DFT results

the reaction AlH(CH3)2* → AlH(CH3)* + CH3* on Al/Rh-terminated RhAl(110) precovered with 3.0 CH2CHCH2 per nm², 1.01 nm² cell by optB88-vdW//rev-vdW-DF2 (remark: the same calculation in rev-vdW-DF2 missed its lab check on clean surfaces' barriers; the saddle has no imaginary mode on a rigid slab; the clean surface's value is doubtful) -> energy of the transition state less that on the clean surface, both relative to the gas 0.72 eV
*Ni(CO)₄ decomposition to *Ni(CO)₃ + *CO over the Si-terminated (111) facet of NiSi₂ already covered by 5.2 I adatoms per nm², 1.15 nm² surface supercell by RPBE//rev-vdW-DF2 (remark: only an estimate, as no saddle converged; it binds differently on the clean surface) -> energy of the transition state less that on the clean surface, both relative to the gas 1.42 eV
rock-salt PbSe [Fm-3m], Zn on Pb's site by HSE06 (remark: this method missed its lab check) -> only stable charge 0.00 e
β-Ga₂O₃ [No. 12], Li atom occupying a Ga lattice site next to a Fe atom occupying a Ga lattice site, charge -1, spin 2, on the Ga site with 4 O at a mean 1.84 Å and the Ga site with 6 O at a mean 2.00 Å, about C1 symmetry, nucleus: O with 3 Ga at 1.88 to 2.09 Å and 1 Fe at 2.01 Å, 2.01 Å from the atom with the most spin by r²SCAN on HSE06 geometries -> quadrupole coupling eQVzz/h of ¹⁷O -2.04 MHz, net spin on the atom (in its Voronoi cell) 0.051 electrons
polar orthorhombic (Pca21) Hf0.5Zr0.5O2 with Al on 12.5% of the cation sites and W on 6.25% of the cation sites, stress-free, one quasi-random Hf13Zr13Al4W2O64 cell, uniform polarization reversal with the polar and spacer layers swapping roles by GGA-PBEsol (remark: the same calculation in r2SCAN+rVV10 missed its lab check; another path to the same state is lower; real films switch at far lower fields) -> intrinsic coercive field from the path's steepest slope (forward) 4.8 MV/cm, intrinsic coercive field from the path's steepest slope (backward) 7.8 MV/cm
Ru(0001), with a quarter layer of O in hcp hollows (2×2), band of the wag of CH2 bonded to C and two Ru (mixed with the rock of CH3 bonded to C; one mode per cell) at the reacting site after the step ZnEt2 → ZnEt* + Et*, 1.0 nm² cell by GGA-PBEsol (remark: such values missed their lab check in r2SCAN+rVV10; the product may have lower forms) -> harmonic wavenumber 1108 cm-1
RuSi [No. 221], Rh diffusion via vacancies, substitutional on the Si site, paired with V_Si by RPBE on r²SCAN geometries (remark: not checked against measurements; an upper bound; activation energies built on it missed their lab check) -> migration barrier (in all three dimensions) 1.93 eV, top of the highest hop in which the guest moves (above the lowest guest-vacancy pair) 1.69 eV
(2×1)-reconstructed Ge(100) surface with each dimer atom capped by one H, F atom (in ClFH; bonded to Cl) of reacted ClF3 (split into ClF (on H) and 2 × F (on Ge)), adsorbate coverage of 0.78 per nm² by r²SCAN+rVV10 (remark: other products may be lower) -> bond length F-Cl 1.79 Å, height above the adsorbate-free surface's top heavy atom 3.6 Å
the aqueous cleavage of the Si-N bond of Si(OSiH3)2(NH2)-NHSiH3 (a cluster model of silicon oxynitride) by HO2⁻ (keeping its O-O bond), 3 further explicit waters, etchant at 1 mol/L, associative path by ωB97M-V/SMD//B3LYP-D4 (remark: this method missed its lab check) -> electronic energy of the reactant complex relative to the separated reactants -39.1 kJ/mol, electronic energy of the first intermediate relative to the separated reactants (adduct) -74.0 kJ/mol, electronic energy of the second transition state relative to the separated reactants (H transfer) -38.3 kJ/mol, electronic energy of the second intermediate relative to the separated reactants (adduct) -46.3 kJ/mol, electronic energy of the third transition state relative to the separated reactants (Si-N breaks) -33.2 kJ/mol, electronic energy of the product complex relative to the separated reactants -86.5 kJ/mol
CHCCHCCF2 adsorbed on Al/Cu-terminated θ-CuAl2(101) by rev-vdW-DF2 -> zero-point energy change on adsorption 0.02 eV, net Bader charge on the adsorbate -2.76 e, work function change on adsorption (one adsorbate per 1.41 nm²) 0.32 eV, highest harmonic wavenumber of the adsorbate 2986 cm-1
splitting of surface-bound CH₄ into surface-bound CH₃ and H on the Al/Co-terminated (110) face of CoAl already carrying 6.6 Al(CH₃) adsorbates per square nanometer, 0.91 nm² surface supercell by harmonic transition-state theory on RPBE//rev-vdW-DF2 (remark: the layer rearranges into a higher form than its reference, and a lower one may exist; the barrier may be too high, as the path starts above the reactants' lowest state) -> log10 of the backward rate constant in s⁻¹ (300 °C, per site at unit coverages) 8.1
isolated W adatom at a close-packed step edge of Ta(110) by transition-state theory on PBEsol (remark: the same calculation in r2SCAN+rVV10 missed its lab check on barriers) -> rate per path of descending the step by a hop (25 °C) 2.6e-30 s⁻¹, rate per path of descending the step by a hop (100 °C) 7.1e-22 s⁻¹, rate per path of descending the step by a hop (250 °C) 2.9e-12 s⁻¹, rate per path of descending the step by a hop (400 °C) 6.1e-07 s⁻¹